Calculated properties

Within DFT (PBEsol), Ga2Al2SiO8 (space group C2/m) is found to have an isotropic shear modulus μ (Hill approximation) of 90.69 GPa, a VRH Young's modulus of 233.6 GPa, a ν (Hill average) of 0.288, a polycrystalline longitudinal sound velocity of 8.325 km/s and an isotropic aggregate VS of 4.543 km/s.
Cr2PI (space group Pmn2_1) was studied in SevenNet-l3i5 (machine-learned potential) (remark: doubtful), where its isotropic shear modulus μ (Hill approximation) equals 42.38 GPa, its VRH Young's modulus equals 113.4 GPa, its ν (Hill average) equals 0.338, its polycrystalline longitudinal sound velocity equals 5.480 km/s, its isotropic aggregate VS equals 2.711 km/s and its Debye temperature from elastic constants equals 340.4 K.
Within SevenNet-l3i5 (machine-learned potential), CsAlSiO4 (space group P1) is found to have an isotropic shear modulus μ (Hill approximation) of 28.82 GPa, a VRH Young's modulus of 71.92 GPa, a maximum zone-centre phonon frequency ω_max of the modelled cell of 1139 cm⁻¹, a relative energy vs. Pna21 ordering of 55.28 meV/atom, a ν (Hill average) of 0.248 and a polycrystalline longitudinal sound velocity of 4.935 km/s.
Within PET-MAD-S 1.6 (machine-learned potential), Au2In2SeS3 (space group C2) is found to have an isotropic shear modulus μ (Hill approximation) of 12.36 GPa, a VRH Young's modulus of 31.45 GPa, a ν (Hill average) of 0.272, a polycrystalline longitudinal sound velocity of 2.447 km/s, an isotropic aggregate VS of 1.369 km/s and a Debye temperature from elastic constants of 154.9 K.
Within DFT (r2SCAN), In2GaN2As (space group Imm2) (remark: doubtful) is found to have an isotropic shear modulus μ (Hill approximation) of 51.69 GPa, a VRH Young's modulus of 134.4 GPa, a ν (Hill average) of 0.300, a Vickers hardness (empirical model) of 7.806 GPa, a polycrystalline longitudinal sound velocity of 5.331 km/s and an isotropic aggregate VS of 2.850 km/s.
Within PET-OMat-S+D3(BJ) (machine-learned potential), ordered In0.5Ga0.5N (space group P3m1) is found to have an isotropic shear modulus μ (Hill approximation) of 76.64 GPa, a VRH Young's modulus of 195.1 GPa, a single-crystal elastic constant C11 of 247.2 GPa, a single-crystal elastic constant C12 of 92.16 GPa, a single-crystal elastic constant C13 of 78.68 GPa and a single-crystal elastic constant C33 of 298.7 GPa.
Hf3Mo3Sn2 (space group R32) was studied in SevenNet-l3i5 (machine-learned potential), where its isotropic shear modulus μ (Hill approximation) equals 45.95 GPa, its VRH Young's modulus equals 124.7 GPa, its single-crystal elastic constant C11 equals 200.6 GPa, its single-crystal elastic constant C12 equals 111.8 GPa, its single-crystal elastic constant C13 equals 119.1 GPa and its single-crystal elastic constant C33 equals 212.1 GPa.
Zr3VC4 (space group Pm-3m) (on the lattice of Zr3TaC4) was studied in PET-OMat-S (machine-learned potential), where its isotropic shear modulus μ (Hill approximation) equals 146.8 GPa, its VRH Young's modulus equals 353.4 GPa, its single-crystal elastic constant C11 equals 405.7 GPa, its single-crystal elastic constant C12 equals 94.77 GPa, its single-crystal elastic constant C44 equals 141.3 GPa and its ν (Hill average) equals 0.203.
Within MACE-MPA-0 (machine-learned potential), ordered In0.5Ga0.5As (space group Cm) is found to have an isotropic shear modulus μ (Hill approximation) of 24.37 GPa, a VRH Young's modulus of 63.76 GPa, a ν (Hill average) of 0.308, a Vickers hardness (empirical model) of 3.680 GPa, a polycrystalline longitudinal sound velocity of 4.111 km/s and an isotropic aggregate VS of 2.165 km/s.
Within EAM (force field), Fe3CoPt4 (space group C2/m) is found to have an isotropic shear modulus μ (Hill approximation) of 59.39 GPa, a VRH Young's modulus of 163.4 GPa, a ν (Hill average) of 0.376, a polycrystalline longitudinal sound velocity of 4.278 km/s, an isotropic aggregate VS of 1.910 km/s and a Debye temperature from elastic constants of 274.0 K.
Zr3Si3N8 (space group R3) was studied in PET-OMAD-S (machine-learned potential), where its isotropic shear modulus μ (Hill approximation) equals 62.14 GPa, its VRH Young's modulus equals 156.4 GPa, its single-crystal elastic constant C11 equals 166.6 GPa, its single-crystal elastic constant C12 equals 60.09 GPa, its single-crystal elastic constant C13 equals 59.52 GPa and its single-crystal elastic constant C33 equals 315.8 GPa.
Within PET-OMAD-S (machine-learned potential), Ga4PN3 (space group P-43m) is found to have an isotropic shear modulus μ (Hill approximation) of 78.53 GPa, a VRH Young's modulus of 198.7 GPa, a single-crystal elastic constant C11 of 212.0 GPa, a single-crystal elastic constant C12 of 105.7 GPa and a single-crystal elastic constant C44 of 102.0 GPa.
Within RPBE, Cs2BrI (space group P4/mmm) is found to have an isotropic shear modulus μ (Hill approximation) of 2.51 GPa, a VRH Young's modulus of 6.77 GPa, a single-crystal elastic constant C11 of 19.20 GPa, a single-crystal elastic constant C12 of 1.48 GPa and a single-crystal elastic constant C13 of 1.68 GPa.
Bi2SbTe3 (space group P-3m1) was studied in PET-OMat-S (machine-learned potential) (remark: doubtful: it relaxed to a cell whose proportions differ from the given one's by over 8%), where its isotropic shear modulus μ (Hill approximation) equals 20.58 GPa, its VRH Young's modulus equals 53.70 GPa, its single-crystal elastic constant C11 equals 88.01 GPa, its single-crystal elastic constant C12 equals 48.56 GPa, its single-crystal elastic constant C13 equals 31.24 GPa and its single-crystal elastic constant C33 equals 46.66 GPa.
Hf2CAl (space group Imm2) was studied in MACE-MPA-0 (machine-learned potential), where its isotropic shear modulus μ (Hill approximation) equals 70.92 GPa, its VRH Young's modulus equals 179.9 GPa, its ν (Hill average) equals 0.269, its polycrystalline longitudinal sound velocity equals 4.612 km/s, its isotropic aggregate VS equals 2.594 km/s and its Debye temperature from elastic constants equals 343.9 K.
Within DFT (LDA), half-Heusler lithium zinc nitride is found to have an isotropic shear modulus μ (Hill approximation) of 101.6 GPa, a VRH Young's modulus of 245.4 GPa, a single-crystal elastic constant C11 of 315.0 GPa, a single-crystal elastic constant C12 of 52.68 GPa and a single-crystal elastic constant C44 of 85.56 GPa.